{"compound": "amorphous SiO2 with 4.1 OH per nm²", "system": "Si2Cl6 adsorbed, 1.45 nm² cell", "method": "transition-state theory on r²SCAN+rVV10", "remark": "not checked against measurements; one patch of a glass that a learned potential made; the slab has a lower form", "kB T² d ln k_des/dT for molecular desorption at 250 °C [eV]": 0.66, "log10 of the pre-exponential factor for molecular desorption in s⁻¹ at 250 °C": 17.0, "common logarithm of k_des in s⁻¹ for the molecularly adsorbed species leaving intact at 150 °C": 9.1, "common logarithm of k_des in s⁻¹ for the molecularly adsorbed species leaving intact at 250 °C": 10.6, "common logarithm of k_des in s⁻¹ for the molecularly adsorbed species leaving intact at 350 °C": 11.6, "common logarithm of k_des in s⁻¹ for the molecularly adsorbed species leaving intact at 450 °C": 12.3}